RPA@PBEsol//r2SCAN+rVV10 gives the reaction HCl(g) → HCl(surface, split or whole) on originally adsorbate-free (111) facet of bixbyite Y2O3 after an uptake of 9.3 HCl per nm² (1.94 nm² cell) (remark: not checked against measurements; a rebuilt layer, which a real surface needn't reach) a mean reaction energy (from zero up to this coverage) of -1.57 eV.

PBEsol ΔSCF on r2SCAN+rVV10 geometries gives a C atom (bonded to H and 3 F) of gaseous trifluoromethane (CHF3) (isolated molecule) a core-level C 1s binding energy (from the vacuum level, calibrated to one measured line) of 298.85 eV and a core-level C 1s binding-energy shift (relative to C bonded to 4 H in gaseous CH4) of 8.01 eV.

LAK on r2SCAN geometries gives an In atom (bonded to 5 O at 2.12 to 2.18 Å) in amorphous InGaZnO4 of low density (4.75 g/cm³) (defect-free, quenched sample 3) (remark: such values missed their lab check, which had only other elements; a learned potential made the glass) a quadrupole coupling C_Q of ¹¹⁵In of -38 MHz.

ωB97M-V//ωB97X-D3(BJ) gives gaseous Cr(CO)4 (name: tetracarbonylchromium) a Cr 3d share of the orbital emptied by vertical ionization of 74 %, a O 2p share of the orbital emptied by vertical ionization of 15 %, a C 2p share of the orbital emptied by vertical ionization of 9 % and a root-mean-square radius of the orbital emptied by vertical ionization of 1.5 Å.

RPBE//rev-vdW-DF2 predicts that *CH3Cl → *CH3 + *Cl over Mo(321) (remark: not checked against measurements) has a reaction energy (each species adsorbed separately) of -2.73 eV.

LAK on r2SCAN geometries predicts that a Ga atom (bonded to 4 O; 3.19 Å from the defect) at an O vacancy (charge +2; the missing O was bonded to 1 In and 2 Ga; nearest metals Ga at 2.3 Å, In at 2.3 Å, Ga at 2.8 Å, Ga at 3.2 Å and Ga at 3.2 Å) in amorphous oxide with a metal composition of In:Ga:Zn = 1:3:2 (remark: such values missed their lab check; a learned potential made the glass) has a quadrupole coupling C_Q of ⁷¹Ga of 17.3 MHz.

r2SCAN+rVV10 predicts that the reaction PH2C(CH3)3(g) → PH2* + C(CH3)3* (dissociative adsorption) at two bonded surface atoms (bare Si and bare Si) on otherwise H-covered Si(110) (1.25 nm² cell) has a length of the new P-Si bond in the product of 2.29 Å and a length of the new C-Si bond in the product of 1.97 Å.

RPBE//rev-vdW-DF2 predicts that dissociation of adsorbed IrCl(CO)3 into adsorbed Ir(CO)3 and an adsorbed Cl atom on Si-terminated IrSi(011) (axes b < a < c) (remark: this method puts whole depositions too far uphill) has a reaction energy (each species adsorbed separately) of -0.76 eV.

r2SCAN+rVV10//rev-vdW-DF2 predicts that *AlH2Cl → *AlHCl + *H over W(110) (remark: this method puts whole depositions too far uphill) has a reaction energy (each species adsorbed separately) of -0.23 eV.

rev-vdW-DF2 predicts that cyclo[CH(CH3)CH2CH2CH2CH2] adsorbed on Si-terminated PtSi(011) (axes b < a < c) has a zero-point energy change on adsorption of 0 eV, a net Bader charge on the adsorbate of -0.06 e, a work function change on adsorption (one adsorbate per 1.58 nm²) of -0.10 eV and a highest harmonic wavenumber of the adsorbate of 2993 cm-1.

r2SCAN ΔSCF on r2SCAN+rVV10 geometries predicts that a surface Hf atom (bonded to 6 O; 1.5 Å below the adsorbate-free surface's top heavy atom) beside the adsorbed product of the step O-H* + (O)2Hf(C5H5)(NMe2)* → (O)3Hf(C5H5)* + HNMe2 (earlier: HfCp(NMe2)3 binds at O-H and loses NMe2 as HNMe2, then the grafted group loses NMe2 as HNMe2 to another O-H) on hydroxylated monoclinic HfO2(-111), with 2.3 terminal OH and 2.3 bridging OH per nm² (coverage 0.76 per nm²) (remark: its lab check passed, but had no case like this; its calibration, in a metal, may not carry over; the product may have lower forms; less sure for a transition metal in a compound) has a core-level Hf 4f7/2 binding energy (from the vacuum level of the adsorbate-free surface, calibrated to one measured line) of 21.73 eV.

LDA on r2SCAN+rVV10 geometries gives an unsupported (101) nanosheet comprising 8 cationic layers of orthorhombic Pca21-ZrO2 (polar axis c, with 1 NH3 taken up on each face per 37 Å² cell) (remark: not checked against measurements; it may have no barrier to the lower form; sensitive to the arrangement of H; only metastable) a vacuum level at the polarization's positive face minus that at its negative face of -1.17 eV.

r2SCAN-D4//ωB97X-D3(BJ) gives the post-reaction complex of the ligand exchange TaF5 + Al(CH3)3 → Ta(CH3)F4 + Al(CH3)2F in the gas phase (singlet) (remark: not checked against measurements) an enthalpy at 298 K relative to the separated reactants of -138.6 kJ/mol.

a collision-limit estimate on ωB97M-V//PBE0-D3(BJ) gives the gas-phase reaction Si(iBu)4 → Si(iBu)3 + iBu (remark: not checked against measurements) a log10 of an upper bound on the high-pressure rate constant in s⁻¹ (200 °C) of -19.9, a log10 of an upper bound on the high-pressure rate constant in s⁻¹ (300 °C) of -12.5 and a log10 of an upper bound on the high-pressure rate constant in s⁻¹ (400 °C) of -7.4.

transition-state theory on r2SCAN+rVV10 gives the ligand transfer O* + SOCl2 → O-SOCl* + Cl*, which hands Cl to a top Ti atom (originally bonded to 5 O) on clean rutile TiO2(110) surface (1.15 nm² cell) (remark: not checked against measurements; sensitive to the slab's thickness) a log10 of the rate constant of crossing the barrier in s⁻¹ (from the adsorbed state, 150 °C) of 9.5, a log10 of the rate constant of crossing the barrier in s⁻¹ (from the adsorbed state, 250 °C) of 10.0 and a log10 of the rate constant of crossing the barrier in s⁻¹ (from the adsorbed state, 350 °C) of 10.3.

r²SCAN predicts that wurtzite AlN with Mg on 25% of the cation sites and Ta on 12.5% of the cation sites ((0001) film at +2% biaxial strain, one quasi-random Al30Mg12Ta6N48 cell, uniform polarization reversal through the layered hexagonal structure) (remark: the same calculation in r2SCAN+rVV10 missed its lab check; real films switch at far lower fields) has an intrinsic coercive field from the path's steepest slope (forward) of 12.6 MV/cm and an intrinsic coercive field from the path's steepest slope (backward) of 11.3 MV/cm.

PBEsol on rescaled r2SCAN geometries predicts that an additional Cl atom in a-Ta4N5 (mean over cells, without zero-point energy) (remark: not checked against measurements; a most stable site has a host atom moved to another place, and a lower one may have been missed; the glass itself settled at a site, which makes this unsure; a learned potential made the glass) has a solution energy at the most stable site (per atom, from Cl2 gas) of -0.72 eV.

r2SCAN+rVV10 predicts that the reaction O-H* + HfCl4 → O-HfCl3* + HCl at a full inhibitor layer of dichlorodimethylsilane (bound by SiMe2Cl2 + H* → SiC2H6Cl* + HCl; 2.8 per nm²) on amorphous SiO2 surface with an OH density of 4.1 nm⁻² (1.45 nm² cell) (remark: one patch of a glass that a learned potential made; the slab has a lower form) has a reacting H-Cl distance at the transition state of 1.41 Å, a reacting Hf-O distance at the transition state of 2.09 Å, a reacting O-H distance at the transition state of 1.45 Å and a reacting Hf-Cl distance at the transition state of 2.68 Å.

r2SCAN+rVV10 gives the etch step (*N)2(*NH)Si(OCH3) + HF(g) → (*N)2SiF(OCH3)···*NH2 (HF adding across the Si-N back bond (to *NH)) on (0001) surface of β-Si3N4 terminated by NH2 (6.0 nm⁻²) and NH (6.0 nm⁻²) (1.50 nm² cell) (remark: charges from the smooth valence density) a Bader charge of the reacting Si atom at the transition state of 3.11 e, a Bader charge of the reacting N atom at the transition state of -1.86 e, a Bader charge of the reacting F atom at the transition state of -0.84 e and a Bader charge of the reacting H atom at the transition state of 0.54 e.

LC-ωPBE-D3(BJ)/SMD//B3LYP-D4 with no outer waters predicts that the reaction [Bi(H2O)8]³⁺ + C5H7O2⁻ ⇌ [Bi(C5H7O2)(H2O)6]²⁺ + 2 H2O in aqueous solution (ligand, in any protonation state: acetylacetonate) (remark: the same calculation in ωB97M-V/SMD missed its lab check; the method's mean absolute error on like measurements is 8.8 log units) has a log10 of the binding constant at 25 °C of 19.1.

ωB97X-D3(BJ) gives gaseous SF5Br⁻ (doublet, anion of: bromopentafluorosulfur) a largest F-S-F angle of 173 degrees.

r²SCAN predicts that a Ga atom (bonded to 5 O; 2.04 Å from the defect) at an O vacancy (charge 0; the missing O was bonded to 1 In and 2 Ga; nearest metals Ga at 1.4 Å, Ga at 2.0 Å, In at 2.1 Å, Ga at 3.4 Å and Ga at 3.4 Å) in amorphous In-Ga oxide (In:Ga = 1:2) (remark: such values missed their lab check; a learned potential made the glass) has a quadrupole coupling C_Q of ⁷¹Ga of 25.2 MHz and a field-gradient asymmetry η of 0.66.

r2SCAN-D4//ωB97X-D3(BJ) predicts that the gas-phase dissociative ionization e⁻ + HfH(NMe2)3 → Hf(NMe2)3 + H⁺ + 2 e⁻ (remark: not checked against measurements) has a thermochemical threshold energy at 0 K of 17.04 eV.

ωB97M-V//ωB97X-D3(BJ) predicts that the gas-phase dissociative ionization e⁻ + MnMe → Mn + CH3⁺ + 2 e⁻ (remark: not checked against measurements; a ground state's spin is unsure) has a thermochemical threshold energy at 0 K of 10.92 eV.

B2GP-PLYP-D3(BJ)//ωB97X-D3(BJ) gives the gas-phase dissociative ionization e⁻ + HfCl4(NHMe2) → HfCl3(NHMe2)⁺ + Cl + 2 e⁻ (remark: not checked against measurements) a thermochemical threshold energy at 0 K of 10.66 eV.

CCSD(T)//ωB97X-D3(BJ) predicts that Cl⁺ fragment ion production via e⁻ + BCl2(NCO) → BCl(NCO) + Cl⁺ + 2e⁻ in the gas phase (remark: not checked against measurements) has a thermochemical threshold energy at 0 K of 17.97 eV.

harmonic transition-state theory on optB88-vdW//rev-vdW-DF2 gives the reaction NiCp(NO)* → Ni(Cp)* + NO* on Al/Ni-terminated NiAl(110) (remark: the same calculation in rev-vdW-DF2 missed its lab check on barriers) a log10 of the forward rate constant in s⁻¹ (200 °C) of 6.9, a log10 of the forward rate constant in s⁻¹ (300 °C) of 8.0, a log10 of the forward rate constant in s⁻¹ (400 °C) of 8.8, a log10 of the backward rate constant in s⁻¹ (300 °C, per site at unit coverages) of 7.8 and a log10 of the reaction probability per collision from the gas (300 °C) of 0.0.

harmonic transition-state theory on optB88-vdW//rev-vdW-DF2 predicts that CF2CCHCCF* → CCCHCCF2* + F* on the Al-terminated θ-CuAl2(001) surface (remark: the same calculation in rev-vdW-DF2 missed its lab check on barriers; the saddle has no imaginary mode on a rigid slab; the saddle is mainly another motion than the bond's breaking) has a log10 of the forward rate constant in s⁻¹ (200 °C) of 11.4, a log10 of the forward rate constant in s⁻¹ (300 °C) of 11.6, a log10 of the forward rate constant in s⁻¹ (400 °C) of 11.7, a log10 of the backward rate constant in s⁻¹ (300 °C, per site at unit coverages) of -6.3 and a log10 of the reaction probability per collision from the gas (300 °C) of 0.0.

r2SCAN-D4/SMD//B3LYP-D4 with no outer waters predicts that the aqueous equilibrium [Ce(H2O)8]³⁺ + NO3⁻ ⇌ [Ce(NO3)(H2O)8]²⁺ (ligand, in any protonation state: nitrate) (remark: the same calculation in ωB97M-V/SMD missed its lab check; the method's mean absolute error on like measurements is 8.8 log units; Ce's f orbital was held fixed, which can move it by several kJ/mol) has a log10 of the binding constant at 25 °C of 1.7.

r2SCAN+rVV10//rev-vdW-DF2 gives CH2CHCHC adsorbed on Si-terminated NbSi2(10-12) (remark: the same calculation in rev-vdW-DF2 missed its lab check) a formation energy (against CH4(g) and H2(g)) of 4.23 eV.

HSE gives interstitial N in alpha-AlF3 [R-3c, rhombohedral] (with the pure elements as reservoirs) (remark: a lower state may be missing; not checked against measurements) a formation energy with Fermi level in mid gap of 5.74 eV, a most stable charge with Fermi level in mid gap of 0.00 e, a formation energy with Fermi level at valence band top (charge +1) of 2.91 eV, a formation energy with Fermi level at valence band top (charge 0) of 5.74 eV and a formation energy with Fermi level at valence band top (charge -1) of 12.75 eV.

HSE predicts that cation-codoped polar orthorhombic HfO2 containing Y (12.5% of cation sites) and Ta (12.5% of cation sites) (stress-free, one quasi-random Hf24Y4Ta4O64 cell) (remark: not checked against measurements) has a Hill bulk modulus of 198 GPa and a Hill shear modulus of 108 GPa.